Formula & Case & Method & Remark & Solution energy (taking up corundum and giving off monoclinic ZrO2) [eV per Al] \\
\hline
freestanding ZrO$_2$ membrane with ($\bar{1}$11) faces and 6 cation layers, derived from the monoclinic P21/c polymorph & 2×1 cell, bare, 2 Al on Zr sites and 1 O vacancy per 89 Å² cell, dopants in the outermost cation layer & one-shot HSE06 on r2SCAN+rVV10 orbitals and geometries & not checked against measurements & 0.762 \\